ZrCuGa2 in No. 123 by r2SCAN → interband imaginary permittivity ε″ at 0.5 eV 23, interband imaginary permittivity ε″ at 0.75 eV 22, interband imaginary permittivity ε″ at 1 eV 22, interband imaginary permittivity ε″ at 1.25 eV 20, interband imaginary permittivity ε″ at 1.5 eV 17, interband imaginary permittivity ε″ at 2 eV 15